Computed values

Task: estimate the r2SCAN result for IrPt4 in I4/m.
Answer: formation energy 0.1 eV/atom